r²SCAN with spin–orbit coupling run on Zr2FeGe (space group P21/m) finished: orbital moments (spins along [1 0 0.31], Fe) = 0.054 μB, orbital moments (spins along b, Fe) = 0.050 μB
DFT-HSE06 run on Cs6InS4 (space group P63mc) finished: calculated least direct gap = 0.77 eV
DFT-HSE06 run on rhombohedral perovskite lanthanum aluminium oxide, O-site vacancy adjacent to a N substitutional on O finished: metastable transition level above valence band (+4/+3) = 0.87 eV, metastable transition level below conduction band (+4/+3) = 4.59 eV
r²SCAN with spin–orbit coupling run on MnCuSb2 (space group P-3m1) finished: orbital moments (spins along c, Mn) = 0.036 μB, orbital moments (spins along c, Sb) = 0.008 μB, orbital moments (spins along a, Mn) = 0.037 μB, orbital moments (spins along a, Sb) = 0.005 μB
r²SCAN+U+rVV10 run on Cs2MoI2Cl4 (space group I4/mmm) finished: Neel temperature = 13 K, mean field temperature = 17 K, magnon bandwidth = 4.6 meV, fastest magnon speed = 3.3 km/s, slowest magnon speed = 2.7 km/s
r²SCAN with spin–orbit coupling run on Mn3Al4 (space group C2/m) finished: magnetic anisotropy constant = 0.31 MJ/m³, magnetic anisotropy energy = 0.064 meV per magnetic atom
r²SCAN+U shifted to the HSE06 gap run on FePdTeO6 (space group P42nm) finished: refractive index at 589 nm = 1.82
GW (G0W0@r²SCAN) run on YCuS2 (space group P212121) finished: calculated band gap = 2.25 eV
r²SCAN with HSE06 band edges run on RbLaW2O8 (rubidium lanthanum tungstate) (space group C2/m), W on the La site finished: emission width at 300 K (hole capture at charge +2) = 0.68 eV
DFT-r2SCAN run on MgCm2IrO6 (space group P21/c) finished: quadrupole coupling size (Ir) = 488 MHz, highest NQR line (Ir) = 247 MHz
r²SCAN with spin–orbit coupling run on Ag3SnP7 (space group P21/m) (remark: The undoped crystal's own electrons and holes change the coefficient by 10 μV/K or more up to 10¹⁸ per cm³ at 600 K and up to 10¹⁹ at 900 K, and the second set's often at heavier doping and lower temperature too. Those values hang on the gap, and on giving electrons and holes the same relaxation time. r2SCAN usually makes a gap too narrow. HSE06 gives these bands a gap of 1.09 eV) finished: undoped conductivity over relaxation time (third, 300 K) = 1.4e-06 ×10¹⁸ per Ω m s
r²SCAN+rVV10 run on Ca2IrSi (space group R3m), 193Ir Mössbauer parameters finished: quadrupole splitting (Ir) = 2.68 mm/s, field gradient Vzz (Ir) = 17.3 ×10²¹ V/m², field gradient's asymmetry (Ir) = 0.00
r²SCAN with spin–orbit coupling run on Zr2Cr3Ir (space group Cmcm) finished: magnetic anisotropy constant = 0.68 MJ/m³, magnetic anisotropy energy = 0.14 meV per magnetic atom, magnetic anisotropy field = 7.5 T, magnetic hardness parameter = 4.07, bound on the energy product = 10 kJ/m³
r²SCAN+rVV10 run on Ag2AuPSe4 (space group I-4) finished: field gradient Vzz (Au) = -3.93 ×10²¹ V/m², field gradient's asymmetry (Au) = 0.00, quadrupole coupling size (Au) = 52.0 MHz, highest NQR line (Au) = 26.0 MHz
r²SCAN with spin–orbit coupling run on NbCoIrZn (space group F-43m) finished: orbital moments (spins along c, Co) = 0.045 μB, orbital moments (spins along c, Ir) = 0.030 μB, orbital moments (spins along a, Co) = 0.040 μB, orbital moments (spins along a, Ir) = 0.015 μB
DFT-r2SCAN run on Mg8RhAu2 (space group C2/m) finished: field gradient Vzz (Au) = 12.3 ×10²¹ V/m², field gradient's asymmetry (Au) = 0.64, quadrupole coupling size (Au) = 162 MHz, highest NQR line (Au) = 86.7 MHz
DFT-r2SCAN run on Mg2Ir5AlP2 (space group P4/mbm) finished: daylight through a 10 nm film = 31 %
r²SCAN+rVV10 run on BaSiN2(010) covered by silica(101) [P43212] finished: work of separation = 1.52 J/m², interface dipole = 3.21 eV
r²SCAN with spin–orbit coupling run on Zr2InC MAX phase (space group P63/mmc), holes (remark: The undoped crystal's own electrons and holes change the coefficient by 10 μV/K or more up to 10²¹ per cm³ at 300 K, up to 10²¹ at 600 K and up to 10²¹ at 900 K, and the second set's often at heavier doping and lower temperature too. Those values hang on the overlap, and on giving electrons and holes the same relaxation time. r2SCAN can close a real gap. HSE06 gives these bands no gap) finished: highest power factor over relaxation time (300 K) = 0.65 ×10¹⁰ W/(m K² s)
DFT-HSE06 run on Ba2YPdO6 (space group Fm-3m) finished: sizes of the largest moments within atomic spheres (Pd) = 0.40 μB
r²SCAN with spin–orbit coupling run on RhSi3P3 (space group P21) finished: undoped Seebeck coefficient (600 K) = -149 μV/K
r²SCAN with spin–orbit coupling run on MoCo5Ga4 (space group P4/mmm) finished: magnetic anisotropy constant = 0.29 MJ/m³, magnetic anisotropy energy = 0.048 meV per magnetic atom
r²SCAN with spin–orbit coupling run on As2Se3 (diarsenic triselenide) (space group P-1) finished: undoped carriers of each sign (600 K) = 1.3e+14 per cm³
DFT-r2SCAN run on Ti3MoIr (space group Cmcm), 193Ir Mössbauer parameters finished: quadrupole splitting (Ir) = 0.42 mm/s, field gradient Vzz (Ir) = 2.71 ×10²¹ V/m², field gradient's asymmetry (Ir) = 0.29
DFT-r2SCAN run on SrAl4O7 (strontium dialuminate) (space group Pmn21) (remark: signs depend on the cell's orientation) finished: second-harmonic coefficient (d31) = -0.21 pm/V
DFT-r2SCAN run on Pb2(BO3)F (space group P63/m), at 300 K finished: median free path (heat carriers) = 13 nm
DFT-r2SCAN run on La5Ga (space group C2/m) finished: field gradient Vzz (Ga) = -0.51 ×10²¹ V/m², field gradient's asymmetry (Ga) = 0.55, quadrupole coupling size (Ga) = 2.13 MHz, highest NQR line (Ga) = 1.12 MHz
r²SCAN with spin–orbit coupling run on Mn2CoSi (space group I4/mmm) finished: magnetic anisotropy constant = 0.28 MJ/m³, magnetic anisotropy energy = 0.026 meV per magnetic atom, magnetic anisotropy field = 0.91 T, magnetic hardness parameter = 0.77, bound on the energy product = 116 kJ/m³
DFT-r2SCAN run on Na3In3IrO8 (space group R-3m), 193Ir Mössbauer parameters finished: quadrupole splitting (Ir) = 6.22 mm/s, field gradient Vzz (Ir) = 40.3 ×10²¹ V/m², field gradient's asymmetry (Ir) = 0.00
r²SCAN+rVV10 run on FeIn2TeSe3 (space group P1) finished: rms displacement along one axis at 0 K (Fe) = 0.051 Å, rms displacement along one axis at 0 K (In) = 0.043 Å, rms displacement along one axis at 0 K (Te) = 0.042 Å, rms displacement along one axis at 0 K (Se) = 0.047 Å
r²SCAN with spin–orbit coupling run on MgCd4Te5 (space group R3m), electrons as charge carriers finished: highest power factor over relaxation time (300 K) = 1.3 ×10¹⁰ W/(m K² s), highest power factor over relaxation time (600 K) = 3.5 ×10¹⁰ W/(m K² s), highest power factor over relaxation time (900 K) = 6.1 ×10¹⁰ W/(m K² s)
DFT-r2SCAN run on Y2CoAuC (space group P4/mmm), 197Au Mössbauer parameters finished: quadrupole splitting (Au) = -0.10 mm/s